Calculated properties

| crystal | symmetry | system | functional | remark | result |
|---|---|---|---|---|---|
| At | Cmce | freestanding sheet, 1L | MGGAC | - | calculated min. direct gap 1.754 eV |
| Zr3Ir2RhAl3 | P31m | neutral Ir vacancy, 27-atom cell, from the pure elements | DFT (r2SCAN) | - | E_f 2.89 eV |
| F1 In2 La6 N1 | Fm-3m | - | HSE03 | - | near-Fermi-level density of states (DOS, window half-width ≈ 0.4 eV) 0.568 states/eV per atom |
| Al1 Ti2 W1 | P4/mmm | - | optB86b-vdW | - | near-Fermi-level density of states (DOS, window half-width ≈ 0.4 eV) 0.680 states/eV per atom |
| Cd1 Nb2 O6 | Amm2 | - | DFT (PBEsol) | - | formation enthalpy -2.24 eV/atom |
| Li-aegirine (LiFeSi2O6) | C2/c | Ge(Fe) defect, site fraction 1/4 | DFT (PBEsol) | not the ground state | calculated energy gap between occupied and unoccupied states 0.048 eV |
| As1 Ge5 La8 | I-4 | V(Ge)⁰ defect (site 2 of 2), pure-element reservoirs, 28-atom supercell | DFT (PBEsol) | - | E_f 2.63 eV |
| Al2 Se3 | P3m1 | freestanding sheet, 1L | HSE06+D3(BJ) | doubtful: it includes the strain energy of another functional's geometry | formation enthalpy -0.88 eV/atom |
| Ge2 O8 Sc1 Ta1 | I-4 | Ta(Ge)⁰ defect (site 1 of 2), calculated in a cell of 24 atoms | DD-r2SCANH | - | calculated maximum bandgap in the neighbourhood of the Fermi energy 3.740 eV; calculated energy gap between occupied and unoccupied states 1.917 eV; total spin moment per cell 1 μB; largest local magnetic moment (spin contribution) 0.526 μB |
| Cr1 Rh3 | I4/mmm | - | DFT (r2SCAN) | - | magnetization M 0.51 μ_B/atom |
| Hf2TiNbN4 | I-4m2 | (100) surface, 6.6 Å film | MACE-MPA-0 (machine-learned potential) | - | E_surf 1.30 J/m2 |
| Ga1 I5 Na4 | C2/m | - | r2SCAN+SOC | doubtful: it includes the strain energy of another functional's geometry | formation enthalpy -1.35 eV/atom |
| Ag3 Cu1 | P4/nmm | - | hybrid DFT (HSE06) | doubtful: it includes the strain energy of another functional's geometry | formation enthalpy 0.04 eV/atom |
| Ti4SiN2 | Cmcm | - | DFT (r2SCAN) | - | unit cell dimension a 3.146 Å; b lattice parameter 10.14 Å; unit-cell parameter c 10.61 Å |
| Co2 Cu3 Hf3 | P31m | Rh(Co) defect, site fraction 1/6 | SevenNet-0 (machine-learned potential) | - | ΔE_sub -0.70 eV |
| Co5Pd4Ni | P3m1 | - | PET-OMat-S (machine-learned potential) | - | K_0 177 GPa |